{"compound": "NaSr3RuO6", "space_group": "R-3c, no. 167", "method": "r²SCAN", "average frequency weighted by the Na partial VDOS [cm⁻¹]": 234, "average frequency weighted by the Sr partial VDOS [cm⁻¹]": 144, "average frequency weighted by the Ru partial VDOS [cm⁻¹]": 263, "average frequency weighted by the O partial VDOS [cm⁻¹]": 385}
{"compound": "cubic Cr3B7O13Cl", "method": "r²SCAN+U", "average frequency weighted by the Cr partial VDOS [cm⁻¹]": 222, "average frequency weighted by the B partial VDOS [cm⁻¹]": 852, "average frequency weighted by the O partial VDOS [cm⁻¹]": 617, "average frequency weighted by the Cl partial VDOS [cm⁻¹]": 110}
{"compound": "Fe2(SeO3)3", "space_group": "P63/m", "method": "r²SCAN+U", "average frequency weighted by the Fe partial VDOS [cm⁻¹]": 243, "average frequency weighted by the Se partial VDOS [cm⁻¹]": 263, "average frequency weighted by the O partial VDOS [cm⁻¹]": 427}
{"compound": "Mg3ZnV8O16", "space_group": "C2", "method": "r²SCAN+U", "average frequency weighted by the Mg partial VDOS [cm⁻¹]": 348, "average frequency weighted by the Zn partial VDOS [cm⁻¹]": 189, "average frequency weighted by the V partial VDOS [cm⁻¹]": 292, "average frequency weighted by the O partial VDOS [cm⁻¹]": 464}
{"compound": "Nb5Si3 (pentaniobium trisilicide)", "space_group": "I4/mcm, no. 140", "method": "r²SCAN", "average frequency weighted by the Nb partial VDOS [cm⁻¹]": 192, "average frequency weighted by the Si partial VDOS [cm⁻¹]": 355}
{"compound": "CaGa2Te4", "space_group": "Cccm, no. 66", "method": "r²SCAN+rVV10", "average frequency weighted by the Ca partial VDOS [cm⁻¹]": 117, "average frequency weighted by the Ga partial VDOS [cm⁻¹]": 162, "average frequency weighted by the Te partial VDOS [cm⁻¹]": 101}
{"compound": "Lu2GeO5", "space_group": "Pnma, no. 62", "method": "r²SCAN", "average frequency weighted by the Lu partial VDOS [cm⁻¹]": 135, "average frequency weighted by the Ge partial VDOS [cm⁻¹]": 300, "average frequency weighted by the O partial VDOS [cm⁻¹]": 458}
{"compound": "NiSnO3 (nickel stannate)", "space_group": "R3c, no. 161", "method": "r²SCAN+U", "average frequency weighted by the Ni partial VDOS [cm⁻¹]": 230, "average frequency weighted by the Sn partial VDOS [cm⁻¹]": 210, "average frequency weighted by the O partial VDOS [cm⁻¹]": 461}